Formula, Space group, Case, Method, Remark, Result, expt.
BiAgPCl, -, "sulfur atom occupying a phosphorus lattice site in a sheet, doped with 11.1% sulfur, biaxially strained in-plane by +1%", DFT-PBEsol, doubtful, electron work function 3.65 eV, -
PbSb₂O₆, P3̄1m, "tungsten atom occupying an antimony lattice site, 1 out of 12", r2SCAN+rVV10, -, total spin moment per cell 1 μ_B; largest on-site spin moment 0.383 μ_B, -
hafnium sulfide Hf₂S, P6₃/mmc, "neutral sulfur vacancy, S-rich limit, 24-atom supercell", PET-OMat-S (machine-learned potential), -, ΔE_f 4.18 eV, -
Co-Ni compound Co₃Ni, P4/mmm, -, MACE-MPA-0 (machine-learned potential), -, G_H 109.0 GPa; Hill-averaged Young's modulus 279.2 GPa; elastic stiffness c11 382.7 GPa; elastic stiffness c12 88.86 GPa; elastic stiffness c13 161.7 GPa; elastic stiffness c33 324.0 GPa, -
tantalum molybdenum nitride TaMoN₂, P3, "neutral tantalum vacancy (6-fold site), 36-atom host supercell, chemical potentials taken from the elemental phases", PET-OMAD-S (machine-learned potential), -, ΔE_f 2.25 eV, -
indium gallium aluminum nitride In₂Ga₃AlN₆, P3m1, "cadmium atom occupying an aluminum lattice site, 1 out of 4", PBE+D3, doubtful: it includes the strain energy of another functional's geometry, energy of substitution 4.58 eV, -
ordered Mo₀.₇₅W₀.₂₅O₃, P1, -, B3LYP, doubtful: it includes the strain energy of another functional's geometry, WO₃–MoO₃ mixing energy (P21/c endmembers as reference) 3.200 meV per atom, -
ordered HgS₀.₅Te₀.₅, P3m1, -, revPBE, -, calculated band gap 0.00 eV, -
barium aluminum oxide BaAl₅O₉, P6₃/mmc, "sulfur atom occupying an oxygen lattice site (site 1 of 3), 1 out of 18", DFT-PBEsol, doubtful: it includes the strain energy of another functional's geometry, energy of substitution 3.33 eV, -
ordered Na₀.₅Li₀.₅C (100) surface, Imm2, slab thickness = 4.1 Å, HSE06@PBE, -, ionization potential (IP) 5.63 eV, -
hexagonal MoSi₂ (0001) surface, -, slab thickness = 6.6 Å, vdW-DF-C09, -, electron work function 4.20 eV, MoSi2 (I4/mmm): work function = 4.73 eV
AuTlI4, P21/c, "sheet, 2 layers", HSEsol, -, CBM depth below vacuum 5.62 eV, -